crystal	case	method	remark	result
C_O near the a-Al2O3/a-InGaZn4O7 interface	0.3 Å into the a-Al2O3 from interface 1	HISS	one site in one model; one charge is only metastable; the same calculation in HSE06 missed its lab check	(0/-1) charge transition level above the VBM of amorphous InGaZn4O7 3.64 eV
C on O's site near the interface of amorphous HfO2 on amorphous InGaZn4O7	0.2 Å into the amorphous HfO2 from interface 1	DFT (r2SCAN)	one site in one model; one charge is only metastable; includes a wider rearrangement of the stack; the same calculation in HSE06 missed its lab check	(0/-2) charge transition level above the VBM of amorphous InGaZn4O7 2.34 eV